ordered Sn$_{0.25}$Ge$_{0.25}$Si$_{0.5}$O$_2$ (space group #1), +0.75% [001] uniaxial strain
functional: PBE
volume: 18.5 Å³ per atom